Simulation summary

According to GGA-PBEsol, GaN (P63mc) (wurtzite-type, sheared along [0001] on (11-20) with the remaining stresses relaxed to zero) (remark: past the first instability in r2SCAN) has a shear component of the Cauchy stress at an imposed shear strain of 35% of 26.1 GPa and a shear component of the Cauchy stress at an imposed shear strain of 38.5% of 25.1 GPa. At the ωB97M-V//r2SCAN+rVV10 level, adsorbed TaCl5 on clean anatase-TiO2(101) (undissociated, 0.86 molecules/nm²) (remark: not checked against measurements) shows an adsorption energy, defined as E(adsorbate/surface) − E(surface) − E(free adsorbate) of -2.22 eV. At the PBE0-D3(BJ)//ωB97X-D3(BJ) level, the gas-phase ion-pair formation e⁻ + FeCpEt(CO) → FeEt(CO)⁺ (rearranged) + Cp⁻ + e⁻ (remark: not checked against measurements; a ground state's spin is unsure) shows a thermochemical threshold at 0 K of 8.27 eV. At the HSE06 on r2SCAN geometries level, a Ga atom (bonded to 4 O at 1.84 to 1.90 Å) in non-crystalline In-Ga oxide of metal composition In:Ga = 1:5 (no defects, quench #1) (remark: such values missed their lab check; a learned potential made the glass) shows a ⁷¹Ga C_Q of 21.2 MHz. According to PBE0-D3(BJ), the gas-phase reaction TaCl4(NHEt) → TaCl4 + NHEt (remark: not checked against measurements) has a BDE at 298 K of 322.6 kJ/mol and a molar reaction entropy Δ_rS_m at 298 K and 1 bar of 184 J/(mol K). At the r2SCAN meta-GGA level, an O atom (bonded to 3 Ga; 2.41 Å from the defect) at an O vacancy holding two H (charge +2; as one H on metal and a hydroxyl; the missing O was bonded to 3 Ga; nearest metals Ga at 1.8 Å, Ga at 1.8 Å, Ga at 2.6 Å, Ga at 3.1 Å and Ga at 3.5 Å) in amorphous-phase Ga2O3 (remark: such values missed their lab check; a learned potential made the glass) shows a C_Q(¹⁷O) of 5.53 MHz and a quadrupole asymmetry parameter η of 0.34. According to optB88-vdW//rev-vdW-DF2, the surface reaction H2* + F* → HF* + H* on the Ir(211) surface (remark: not checked against measurements) has a ΔrE for separately adsorbed species of -0.51 eV. According to r2SCAN meta-GGA, an excess Mo atom in non-crystalline HfSiO4 (charge state +1, averaged over the lowest-energy site in each cell) (remark: a learned potential made the glass) has a QB(Mo) of 1.17 e and a total spin moment M_tot of 3.7 μ_B. According to HSE06 hybrid DFT, the F interstitial in InGaZnO4 (P2/m) (cation-ordered supercell, global-minimum configuration found per charge state) (remark: the supercell may bias an open shell's anisotropy; not checked against measurements) has a hydrostatic strain-induced shift in formation energy for charge state q = 0 at ΔV/V = -1.5% of 169 meV, a hydrostatic strain-induced shift in formation energy for charge state q = 0 at ΔV/V = +1.5% of -170 meV, a change in defect formation energy at -2% biaxial strain in the (001) plane for charge state 0 of 356 meV, a change in defect formation energy at +2% biaxial strain in the (001) plane for charge state 0 of -327 meV, a formation energy relative to the unstrained crystal at -1% strain under [100] uniaxial stress, defect charge 0 of 45 meV and a formation energy relative to the unstrained crystal at +1% strain under [100] uniaxial stress, defect charge 0 of -44 meV. At the GGA-PBEsol level, the close-packed steps (A and B in turn) on the (0001) surface of Ti (P63/mmc) (unreconstructed monatomic steps, vicinal (01-16) surface, terrace width 7.5 Å, averaged over the two alternating steps) shows an E_step(unrelaxed) − E_step(relaxed) per step period of 40 meV, an excess broken bonds over the flat terrace per repeat unit of the step edge (bond length ≤ 3.41 Å) of 2, a period along the step edge of 2.90 Å and a h_step of 2.30 Å. At the CCSD(T)//ωB97X-D3(BJ) level, the reaction C3F3(g) → CF2C(g) + CF(g) (parent molecule: trifluoropropargyl radical) (remark: not checked against measurements) shows a bond dissociation energy at 0 K of 5.13 eV. At the PBEsol ΔSCF on r2SCAN+rVV10 geometries level, a C atom (bonded to 3 H and O) of intact adsorbed MeOH on clean Si(100)-p(2×2) surface with asymmetric dimers (areal coverage of 0.85 per square nanometer) (remark: not checked against measurements; less sure, as electrons probably drifted into a level that the hole pulls down) shows a shift in carbon 1s binding energy from that of C bonded to 3 H and O in methanol vapor of -0.40 eV. According to TASK on r2SCAN geometries, InGaZnO4 (R3m) with Hf on 6.25% of the Zn sites (7.7×10²⁰ cm⁻³) (crystal with Ga and Zn in separate layers, periodic array of neutral dopants, at the undoped r2SCAN lattice, no spin-orbit coupling) (remark: not checked against measurements) has a scattering potential of the dopant for conduction electrons (product of cell volume and r.m.s. matrix element, wave vector change 0.60 Å⁻¹, 1.09 eV from the band edge) of 23 eV Å³. According to rev-vdW-DF2, the reaction Ru(cyclo[C(CHCH3)CHCHCHCHCH])* → Ru* + cyclo[C(CHCH3)CHCHCHCHCH]* on Ru(10-11) (remark: this method puts whole depositions too far uphill) has a ΔrE for separately adsorbed species of -0.20 eV. At the r2SCAN on rescaled PBEsol geometries level, a free-standing 0.74 nm thick (11-20) film of Co (P63/mmc) (6-layer slab) (remark: not checked against measurements) shows an energy per atom relative to the bulk crystal at 0 K of 0.437 eV atom⁻¹ and an excess energy per unit nominal surface area at 0 K of 2.45 J m-2. According to PBE0-D3(BJ)//ωB97X-D3(BJ), gaseous SBr (name: sulfur monobromide) (remark: not checked against measurements) has a first vertical ionization energy of 9.40 eV, a vertical electron affinity of 2.28 eV, an adiabatic electron affinity (EA_a) of 2.39 eV and an E(neutral) − E(anion) at the anion's equilibrium geometry of 2.49 eV.